r²SCAN+U predicts that Co2FeGeO6 (space group No. 146) has a formation enthalpy of -1.55 eV/atom.
r2SCAN gives Ba2Zn3Al4Sn (space group P-4m2) a formation enthalpy of -0.30 eV/atom.